Simulation summary

PBEsol run on Ge3C (space group P3m1), -0.8% uniaxial strain along [11-20] finished: lattice constant a = 3.613 Å, lattice constant c = 12.12 Å, density = 5.607 g/cm³, mean distance to the nearest neighbour = 2.142 Å, shortest distance from C to its first shell of neighbours = 1.992 Å, longest distance from C to its first shell of neighbours = 2.168 Å